Calculated properties

LiYB4 (lithium yttrium boride) (Cmmm)
functional: r2SCAN
mass per unit volume: 3.77 g/cc
signed distance to the hull of all other phases (positive above): 99 meV atom⁻¹
cohesive energy: 5.53 eV atom⁻¹
total density of states (TDOS) at E_F: 0.29 per eV per atom

Ta2O3F3 (I213)
functional: PBEsol
mass per unit volume: 6.25 g/cc
total density of states (TDOS) at E_F: 0.38 per eV per atom

LaAlGeO5 (Pbam)
functional: r2SCAN
mass per unit volume: 5.74 g/cc
cohesive energy: 6.15 eV atom⁻¹

Ti(SeO3)2 (P21/c)
functional: r2SCAN+rVV10
mass per unit volume: 3.95 g/cc
signed distance to the hull of all other phases (positive above): 17 meV atom⁻¹
cohesive energy: 4.71 eV atom⁻¹

Cu2Ge3O8 (C2/m)
functional: r2SCAN+U
mass per unit volume: 5.87 g/cc
signed distance to the hull of all other phases (positive above): 61 meV atom⁻¹

Pb4Cu2Se4S (Cm), non-spin-polarized
functional: r2SCAN
mass per unit volume: 7.63 g/cc
cohesive energy: 3.42 eV atom⁻¹

Ti4B2C2O (P-3m1)
functional: r2SCAN
mass per unit volume: 4.89 g/cc
signed distance to the hull of all other phases (positive above): 12 meV atom⁻¹
cohesive energy: 6.92 eV atom⁻¹
total density of states (TDOS) at E_F: 0.19 per eV per atom

GaRhO3 (gallium rhodium oxide) (P63/mmc)
functional: r2SCAN
mass per unit volume: 7.05 g/cc
signed distance to the hull of all other phases (positive above): -12 meV atom⁻¹
cohesive energy: 4.86 eV atom⁻¹

HgIBr (Cmc21)
functional: r2SCAN+rVV10
mass per unit volume: 6.35 g/cc
signed distance to the hull of all other phases (positive above): 7 meV atom⁻¹
cohesive energy: 1.66 eV atom⁻¹

ZrSn2O6 (zirconium tin oxide) (Pmn21)
functional: r2SCAN
mass per unit volume: 6.34 g/cc
signed distance to the hull of all other phases (positive above): 23 meV atom⁻¹
cohesive energy: 5.72 eV atom⁻¹

Tb12P3Se10 (R-3m)
functional: r2SCAN
mass per unit volume: 7.44 g/cc
signed distance to the hull of all other phases (positive above): 50 meV atom⁻¹
total density of states (TDOS) at E_F: 0.30 per eV per atom

Sn3AsTe2 (P-3m1)
functional: r2SCAN+rVV10
mass per unit volume: 6.65 g/cc
signed distance to the hull of all other phases (positive above): 35 meV atom⁻¹
cohesive energy: 3.23 eV atom⁻¹
total density of states (TDOS) at E_F: 0.44 per eV per atom